RPBE predicts that volume diffusion of Pb in fcc Rh (remark: the same calculation in r2SCAN missed its lab check) has a migration barrier of the pair of substitutional Pb and a vacancy on Rh sites of 1.80 eV.